Computed values

With r2SCAN ΔSCF, we obtain for an O atom (neighbours Zn at 2.02 Å (which has 3 O), In at 2.19 Å (6 O), In at 2.22 Å (5 O), In at 2.24 Å (6 O); 3.19 Å from the defect) at interstitial H (charge -1; as H on metal; nearest metals Zn at 1.6 Å, Ga at 1.8 Å, In at 3.0 Å, Zn at 3.5 Å and In at 3.5 Å) in amorphous In-Ga-Zn oxide (In:Ga:Zn = 2:1:2) (remark: not checked against measurements; a learned potential made the glass; usually not the lowest form at this charge; includes a lasting rearrangement of the glass; without the cell's charged background, about 0.2 eV higher per unit of positive charge) an EB(O 1s) − ⟨EB(O 1s, defect-free film)⟩ of 0.09 eV. Calculations on C on O's site in monoclinic HfO2 in P21/c (charge -2, on the O site with 4 Hf at 2.14 to 2.25 Å, atom: O with 3 Hf at 1.99 to 2.17 Å, 2.6 Å from the defect) with r2SCAN ΔSCF (remark: such values missed their lab check) yield an O 1s BE shift referenced to the same crystallographic site in the pristine host of -0.77 eV, an O 1s core-level binding energy shift relative to the average over O sites in the perfect crystal of -1.02 eV, an O 1s BE shift due to initial-state effects, relative to the same lattice site in the pristine bulk of -0.69 eV and a final-state term of the O 1s CLS (referenced to the equivalent site in the defect-free bulk) of -0.08 eV. Calculations on an O atom (bonded to 2 Si at 1.63 to 1.65 Å with an angle of 132°; 3.3 Å from the defect's centre; 1.8 Å into the amorphous SiO2 from the interface) at an O vacancy (charge 0; 0.3 Å into the Si0.75Ge0.25 from the interface) in a stack of SiO2 on Si0.75Ge0.25(001) strained to Si with HSE06 ΔSCF (remark: atoms' shifts narrowly missed their lab check; one small model of the interface; the alloy is an ordered stand-in) yield a ΔEB(O 1s) referenced to the average line position inside the a-SiO2 layer without the defect of -0.75 eV. Calculations on an O atom (in C4H8O; bonded to C, and to Si of the surface; accepting an H bond from O) of reacted butanal (inserted into a surface Si-O bond) on amorphous SiO2 bearing 4.1 OH groups per square nanometer (surface concentration Γ = 0.69 nm⁻²) with HSE06 ΔSCF on r2SCAN+rVV10 geometries (remark: not checked against measurements; one small patch, and a learned potential made the glass; the surface is metastable, as it has a lower form; other products may be lower) yield a core-level O 1s binding-energy shift (relative to O bonded to C in gaseous butanal) of 0.25 eV. Calculations on an O atom (neighbours Zn at 1.95 Å (which has 4 O), Zn at 1.97 Å (4 O), Zn at 1.99 Å (2 O), Zn at 2.01 Å (3 O); 2.48 Å from the defect) at an O vacancy holding one H (charge -1; as H on metal; the missing O was bonded to 1 In and 3 Zn; nearest metals Zn at 1.6 Å, Zn at 1.8 Å, In at 2.0 Å, Zn at 2.1 Å and Zn at 3.5 Å) in amorphous In-Ga-Zn-O (In:Ga:Zn = 1:1:4) with HSE06 ΔSCF on r2SCAN geometries (remark: not checked against measurements; a learned potential made the glass; it may ionize in a larger cell; metals trap two of the electrons, and in HSE06 such forms are almost never as stable as charge +1; without the cell's charged background, about 0.2 eV higher per unit of positive charge) yield an EB(O 1s) − ⟨EB(O 1s, defect-free film)⟩ of -0.07 eV. Calculations on an O atom (bonded to H and C; donating an H bond to O) of intact adsorbed hexafluoroacetylacetone (enol) on pristine α-Al2O3(0001) (surface concentration Γ = 0.73 nm⁻²) with PBEsol ΔSCF on r2SCAN+rVV10 geometries (remark: not checked against measurements; at best metastable, as a reacted form is lower; a bond of the surface opens) yield a core-level O 1s binding-energy shift (relative to O bonded to H and C in gaseous Hhfac) of -1.71 eV. With r2SCAN ΔSCF on r2SCAN+rVV10 geometries, we obtain for an O atom (bonded to 2 O) of intact adsorbed O3 on amorphous InGaZnO4 bearing 6.9 OH groups per square nanometer (surface concentration Γ = 0.86 nm⁻²) (remark: not checked against measurements; one small patch, and a learned potential made the glass; the surface is metastable, as it has a lower form; a bond of the surface opens; less sure, as electrons probably drifted into a level that the hole pulls down) a core-level O 1s binding-energy shift (relative to O bonded to 2 O in gaseous O3) of -7.63 eV and a final-state (screening) part of the O 1s shift (relative to O bonded to 2 O in gaseous O3) of -2.75 eV. With r2SCAN ΔSCF, we obtain for an O atom (neighbours Zn at 1.94 Å (which has 4 O), In at 2.13 Å (5 O), In at 2.27 Å (4 O), In at 2.38 Å (5 O); 3.78 Å from the defect) at an O vacancy (charge 0; the missing O was bonded to 2 In and 1 Ga; nearest metals In at 2.0 Å, In at 2.4 Å, Ga at 2.6 Å, Zn at 3.1 Å and In at 3.8 Å) in amorphous In-Ga-Zn-O (In:Ga:Zn = 1:1:2) (remark: not checked against measurements; a learned potential made the glass) an EB(O 1s) − ⟨EB(O 1s, defect-free film)⟩ of -0.10 eV.